Simulation summary

trigonal Ti2TlCS2 (No. 164) | a learned potential, which relaxed it where DFT didn't | volume after relaxation with a machine-learning potential only: 16.23 Å³ per atom | MLFF formation energy at the MLFF-optimized geometry: -1.026 eV atom⁻¹ | energy relative to competing phases after MLIP-only relaxation: 88 meV/atom
Sr2TiSnO6 (P21/c) | r2SCAN | enthalpy of formation: -2.96 eV atom⁻¹
rhombohedral RhAlO3 (No. 148), temperature: 300, grain: 20 | Boltzmann equation in PET-MAD, on a structure that the potential relaxed and DFT didn't | proportion of lattice thermal conductivity due to interband phonon tunnelling at 300 K (Boltzmann transport, machine-learned interatomic potential): 1 % | fraction of the scattering of heat-carrying phonons arising from four-phonon (4ph) processes at 300 K in a Boltzmann transport calculation with a machine learning interatomic potential (MLIP): 3 % | MLIP-BTE mean free path Λ50 at 50% thermal conductivity accumulation at 300 K: 97.3 nm | orientationally averaged lattice thermal conductivity κ_lat with grain-boundary scattering (d = 20 nm, T = 300 K, ML potential, BTE): 7.32 W/m-K
monoclinic GaLiSeS (No. 9) | HSE06 | computed smallest direct band-gap energy Eg,dir: 3.59 eV | density: 3.60 g/cm3 | signed distance to the hull of all other phases (positive above): 3 meV/atom
tetragonal HgPb4Te5 (No. 87) | r2SCAN+rVV10 | magnetization M: 0.00 μB/atom
monoclinic PbS2C2N2 (No. 15) | r2SCAN | static relative permittivity: 25.1
WMoTe4 (P-6m2) | HSE06+D3 | computed smallest direct band-gap energy Eg,dir: 1.56 eV | density: 9.46 g/cm3 | signed distance to the hull of all other phases (positive above): 11 meV/atom
tetragonal NbUFrO6 (No. 76) | r2SCAN | density: 6.72 g/cm3 | signed distance to the hull of all other phases (positive above): 12 meV/atom
cubic AlRbCs2F6 (No. 225) | a learned potential, Reuss's bound at 300 K, on a structure that the potential relaxed and DFT didn't | MLIP-predicted bulk modulus (Reuss average) at 300 K: 37.6 GPa
K3SbS4 (I-43m) | the Bethe-Salpeter equation (on r2SCAN's bands, from G0W0's gap) | computed E_opt (lowest bright exciton, QP gap from G0W0): 3.80 eV
Li2(BH4)Br (Pna21) | r2SCAN | enthalpy of formation: -0.71 eV atom⁻¹
trigonal AlSeBr (No. 156) | the learned potential PET-MAD, at its own relaxed structure and not DFT's | volume after relaxation with a machine-learning potential only: 28.45 Å³ per atom | MLFF formation energy at the MLFF-optimized geometry: -1.142 eV atom⁻¹ | energy relative to competing phases after MLIP-only relaxation: 9 meV/atom
orthorhombic LiKO (No. 64) | r2SCAN | density: 2.17 g/cm3 | signed distance to the hull of all other phases (positive above): 204 meV/atom | cohesive energy per atom: 3.13 eV atom⁻¹
Li5Pb6 (Immm) | r2SCAN+rVV10 | magnetization M: 0.00 μB/atom
cubic ZnK2H4 (No. 216) | r2SCAN+rVV10 | computed energy band gap: 4.31 eV
orthorhombic GaMoB (No. 63) | PBEsol, at 300 K with vibrations | vibrationally corrected PBEsol equilibrium volume at 300 K: 11.59 Å³ per atom